DFT results

At the DFT-PBE level, orthorhombic Lu3NbO7 (No. 65) (remark: doubtful) shows an average electron effective mass of 0.91 m0.
At the DFT-PBE level, monoclinic barium disulfide (BaS2) (No. 15) shows an average electron effective mass of 0.44 m0.
At the rVV10 level, rhombohedral MnSbS3 (No. 148) shows an average electron effective mass of 0.83 m0.
According to DFT-PBEsol, trigonal SnGeSi2O8 (No. 156) has an average electron effective mass of 0.58 m0.
According to DFT-PBE, monoclinic In2ScAlN4 (No. 8) (-1% uniaxial strain parallel to [100]) has an average electron effective mass of 0.19 m0.
At the DFT-PBEsol level, tetragonal scandium tantalate (ScTaO4) (No. 115) (remark: doubtful) shows an average electron effective mass of 0.64 m0.
According to GLLB-SC, WMo3S6Se2 (Cm) (+4.5% biaxial strain in the (100) plane) has an average electron effective mass of 0.57 m0.
According to DFT-PBEsol, monoclinic Mg6O5S (No. 10) has an average electron effective mass of 0.31 m0.
According to DFT-PBEsol, trigonal Pb3HfZr2O9 (No. 156) ((0001) plane strained biaxially by +3%, remaining dimensions unchanged) has an average electron effective mass of 0.39 m0.
According to DFT-PBEsol, triclinic cadmium pyroborate (Cd2B2O5) (No. 2) has an average electron effective mass of 0.43 m0.
At the vdW-DF-cx level, monoclinic silver plumbite (Ag2PbO2) (No. 15) ((001) plane strained biaxially by +3%, remaining dimensions unchanged) (remark: doubtful: the k-points may have missed a band edge, or a crossing of bands) shows an average electron effective mass of 0.54 m0.
According to DFT-PBE, trigonal CdZnTe2 (No. 156) has an average electron effective mass of 0.07 m0.